r2SCAN-D4/SMD//B3LYP-D4 predicts that the aqueous oxidation of the Si-H bond of Si-H on the dimer of a nine-atom cage cut from Si(100) and capped with H (a cluster model of silicon) by H2O2 with NH3 (stepwise oxidation mechanism, with 3 additional explicit waters, etchant as a preformed complex at 1 M) (remark: this method missed its lab check) has a G_rel of the reactant complex (RC) at 25 °C, with the infinitely separated reactants set to zero of 29.1 kJ/mol, a first transition-state free energy referenced to the reactants at infinite separation (silicon–oxygen bond formation, 25 °C) of 61.9 kJ/mol, a G(adduct intermediate) − G(separated reactants) at 25 °C of 50.1 kJ/mol, a free energy of the second transition state (formation of the H-O bond with cleavage of the Si-H and O-O bonds) with respect to the isolated reactants at 25 °C of 64.5 kJ/mol and a G_rel of the product complex (25 °C, reference: infinitely separated reactants) of -385.8 kJ/mol.